Computed values

crystal, system, method, result, lab value
cuprite (Cu₂O), "(111) surface plane, 9.8 Å thick", HSE03, theoretical direct band gap 1.650 eV, bulk Cu2O (Pn-3m): band gap 2.1 eV (direct)
Bi-I(112̄0) slab, 9.1 Å thick, GGA-PBEsol, average nearest-neighbor distance 3.033 Å; slab thickness between the outermost nuclei 6.548 Å; closest atom–atom distance 3.027 Å, -